tetragonal Ag4Y (space group #87) by r²SCAN -> colour CIELAB (L*) 83, colour CIELAB (a*) 2, colour CIELAB (b*) 5, colour CIELAB (C*) 6
Ti5Fe4Al (space group P4/mmm) by r²SCAN -> net magnetic moment 0.2 μB/atom
monoclinic BaF6W (space group #12) by r2SCAN+U -> electron mass (at 2° from the normal to the ab plane) 40 m_e, electron mass (along b) 47 m_e
tetragonal GeMg2Sr (space group #129) by r²SCAN -> electrons per atom (filled shells, Ge 4s) 1.7, band centre from the Fermi level (filled shells, Ge 4s) -8.51 eV, electrons per atom (filled shells, Ge 4p) 4.5, band centre from the Fermi level (filled shells, Ge 4p) -2.26 eV
monoclinic K2S6Sc2Ti (space group #12) by r²SCAN -> electron density of states mass 3.6 m_e, effective density of conduction states at 300 K 1.7e+20 per cm³, distance to the next conduction band 0.07 eV, hole mass 0.63 m_e, hole density of states mass 1.5 m_e, effective density of valence states at 300 K 4.7e+19 per cm³
tetragonal AlCu3Ga4Y2 (space group #115) by r²SCAN (remark: metallic, and in good metals electrons carry most of the heat) -> bulk over shear modulus 1.91, longitudinal sound speed 5.13 km/s, transverse sound speed 2.85 km/s, mean sound speed 3.18 km/s, Debye temperature 367 K, minimum lattice thermal conductivity 0.91 W/(m K)
monoclinic F8RbTl2 (space group #12) by r²SCAN -> nearest neighbours (F–F) 1.94 Å, nearest neighbours (Tl–F) 2.14 Å, nearest neighbours (Rb–F) 2.92 Å
FrEuF3 (space group Pm-3m) by r²SCAN -> interband ε2 (0.5 eV) 0.07, interband ε2 (0.75 eV) 0.06, interband ε2 (1 eV) 0.07, interband ε2 (1.25 eV) 0.08, interband ε2 (1.5 eV) 0.10, interband ε2 (2 eV) 0.76
monoclinic Bi2In3Mg2 (space group #12) by r2SCAN+rVV10 -> permittivity at 633 nm (ε1) -12, permittivity at 633 nm (ε2) 36
rhombohedral Co8Fe4Ga3Si (space group #166) by r²SCAN -> electrons per atom (filled shells, Ga 4p) 2.8, band centre from the Fermi level (filled shells, Ga 4p) -4.08 eV, electrons per atom (filled shells, Si 3p) 3.2, band centre from the Fermi level (filled shells, Si 3p) -4.81 eV
Ca3RuO6 (space group R-3) by r²SCAN (remark: metallic, and in good metals electrons carry most of the heat) -> bulk over shear modulus 2.57, longitudinal sound speed 6.73 km/s, transverse sound speed 3.40 km/s, mean sound speed 3.82 km/s, Debye temperature 475 K, minimum lattice thermal conductivity 1.3 W/(m K)
rhombohedral FGaLa (space group #166) by r²SCAN -> quadrupole coupling size (Ga) 8.67 MHz, highest NQR line (Ga) 4.33 MHz, field gradient Vzz (F) -0.29 ×10²¹ V/m², field gradient's asymmetry (F) 0.00
orthorhombic Fe2Ga8La (space group #55) by r²SCAN -> elastic constant (C11) 176 GPa, elastic constant (C12) 51.7 GPa, elastic constant (C13) 38.9 GPa, elastic constant (C22) 162 GPa, elastic constant (C23) 54.5 GPa, elastic constant (C33) 167 GPa
trigonal AuCuGa2Hf2 (space group #156) by r²SCAN (remark: metallic, and in good metals electrons carry most of the heat) -> bulk over shear modulus 1.83, longitudinal sound speed 4.47 km/s, transverse sound speed 2.51 km/s, mean sound speed 2.80 km/s, Debye temperature 323 K, minimum lattice thermal conductivity 0.79 W/(m K)
monoclinic AsLa4SbTe2 (space group #10) by r2SCAN+rVV10 -> bulk modulus 62 GPa
tetragonal Cu3La4Ru (space group #123) by r²SCAN -> absorption of a small sphere in water (400 to 700 nm) 17 μm²/μm³, absorption of a small sphere in water (700 to 1350 nm) 7.2 μm²/μm³